DFT results

At the MS-B86bl level, a neutral chlorine self-interstitial in monoclinic WCl₄ in C2/m (supercell of 40 atoms, under chlorine-rich conditions) (remark: doubtful: it includes the strain energy of another functional's geometry) shows a defect formation energy of 1.91 eV.
According to hybrid DFT (HSE06), monoclinic Nb₂W₈Mo(001) surface in C2/m (13.7 Å slab) has a WF of 3.87 eV.
At the HLE17 level, orthorhombic ScTi₂Sb in Cmcm shows an average DOS within approximately ±0.2 eV of the Fermi level of 1.130 states/eV per atom.
According to optB88-vdW, a substitutional lutetium impurity at the scandium site in trigonal Sc₃RuGa₃Ge₂ in P31m (site fraction 1/9) (remark: doubtful: it includes the strain energy of another functional's geometry) has a substitutional energy of 0.07 eV.
According to PET-OMat-S (machine-learned potential), a substitutional gallium impurity at the silicon site in trigonal TiSiC₂ in P3m1 (site fraction 1/9) has a substitutional energy of 1.60 eV.
At the DFT (PBEsol) level, a substitutional arsenic impurity at the selenium site (site 2 of 2) in triclinic ZnIn₂S₂Se₂ in P1 (site fraction 1/10) shows a calculated HOMO-LUMO energy gap ΔEHL of 0.096 eV.
According to MACE-MPA-0 (machine-learned potential), rhombohedral In₂CoNiSb₂ in R3m has a formation energy from the elements of -0.11 eV atom⁻¹.
At the DFT (r2SCAN) level, tetragonal HfTaSi(100) surface in P4/nmm (9.5 Å slab) shows a surface energy γ of 2.61 J/m².